Calculated properties

[DD-PBE0 on HSE06 geometries] wurtzite AlN, C–Ge defect pair (C_{N}–Ge_{Al}), charge +1, spin 1/2, about Cs symmetry, nucleus: Al with 3 N at 1.87 to 1.91 Å and 1 C at 1.97 Å, 1.97 Å from the atom with the most spin, mean of 2 alike (remark: the isotropic part lacks core polarization): ²⁷Al Fermi contact coupling A_iso = -16.9 MHz, b(²⁷Al) = (A_∥ − A_iso)/2 = 3.72 MHz
[DD-PBE0 on HSE06 geometries] α-Al2O3 [#167], vanadium substituting for Al, charge 0, spin 1, about C3 symmetry, nucleus: Al with 6 O at 1.84 to 1.98 Å, 3.24 Å from the atom with the most spin, mean of 3 alike (remark: the isotropic part lacks core polarization): ²⁷Al Fermi contact coupling A_iso = 4.63 MHz, b(²⁷Al) = (A_∥ − A_iso)/2 = 0.74 MHz